crystal; symmetry; theory; result; observed
double perovskite Ba₂YSbO₆; -; HSE; "calculated minimum vertical gap between the valence and conduction bands 5.83 eV; calculated Eg (with SOC) 5.83 eV; density ρ 6.48 g/cc; E_hull (compound itself excluded from the hull) -95 meV per atom"; -
BaLaCuTe3; Pnma; HSE; calculated minimum vertical gap between the valence and conduction bands 1.37 eV; -
SrBi₂O₆; P3̄1m; HSE; "calculated minimum vertical gap between the valence and conduction bands 2.90 eV; calculated Eg (with SOC) 2.79 eV"; optical gap 2.0 eV (diffuse reflectance)
MgTeO4; P2/c; HSE; calculated minimum vertical gap between the valence and conduction bands 3.76 eV; -